DFT results

trigonal As1 Ga1 Ra1(11-20) (space group P3m1, #156), film thickness 10.9 Å | PET-MAD-S 1.6 (machine-learned potential) | surface energy γ: 0.38 J m⁻²
tetragonal Al5 Ni2 Rh1 Ru2(110) (space group P4mm, #99), film thickness 6.3 Å | DFT-PBEsol | surface energy γ: 2.15 J m⁻²
tetragonal Pt1 Ru1 Ta2(100) (space group I4/mmm, #139), film thickness 6.1 Å | hybrid DFT (HSE06) (remark: doubtful: it includes the strain energy of another functional's geometry) | surface energy γ: 3.02 J m⁻²
cubic Ge1 Pt1 Sr1(001) (space group P213, #198), film thickness 9.9 Å | MS1 (remark: doubtful: it includes the strain energy of another functional's geometry) | surface energy γ: 1.10 J m⁻²
orthorhombic Al2 In1 Sb3(010) (space group Imm2, #44), film thickness 13.3 Å | DFT (LDA) (remark: doubtful: it includes the strain energy of another functional's geometry) | surface energy γ: 0.72 J m⁻²
Sc4RuZnGa2 (space group R-3m), (10-10) surface, 5.3 Å film | PET-OMat-S (machine-learned potential) | surface energy γ: 1.39 J m⁻²
orthorhombic In1 N1 O1 Zn1(010) (space group Pmc21, #26), film thickness 5.8 Å | DFT-PBEsol (remark: doubtful: the cells may differ in a second way, such as a distortion that only some of them made, so their differences needn't come from the stated change) | surface energy γ: 0.55 J m⁻²
monoclinic C5 Ta4 W1(100) (space group C2/m, #12), film thickness 18.0 Å | MACE-MPA-0 (machine-learned potential) | surface energy γ: 2.85 J m⁻²
trigonal H6 K2 Ni1 Pd1(11-20) (space group P-3m1, #164), film thickness 8.4 Å | PET-OMat-S (machine-learned potential) | surface energy γ: 0.30 J m⁻²
monoclinic Ag1 S4 Sr1 Ta1(100) (space group P21/m, #11), film thickness 11.8 Å | DFT (r2SCAN) | surface energy γ: 0.52 J m⁻²
orthorhombic As2 Sr3(010) (space group Immm, #71), film thickness 6.0 Å | r2SCAN+rVV10 | surface energy γ: 0.50 J m⁻²
η-Mn3N2(110), film thickness 7.9 Å | HSEsol (remark: not the ground state; doubtful: it includes the strain energy of another functional's geometry) | surface energy γ: 0.67 J m⁻²
MnFeAl4 (space group P4/mmm), (101) surface, 5.6 Å film | PBEsol+SOC (remark: doubtful) | surface energy γ: 2.36 J m⁻²
MgRuO4 (space group P2/c), (001) surface, 7.6 Å film | MACE-MPA-0 (machine-learned potential) | surface energy γ: 0.75 J m⁻²
rhombohedral Pb1 Sn1 Te2(11-20) (space group R-3m, #166), film thickness 6.7 Å | DFT (LDA) (remark: doubtful: it includes the strain energy of another functional's geometry) | surface energy γ: 0.57 J m⁻²
ScAg3Zn2 (space group P63/mmc), (10-10) surface, 3.9 Å film | hybrid DFT (HSE06) (remark: doubtful: it includes the strain energy of another functional's geometry) | surface energy γ: 1.04 J m⁻²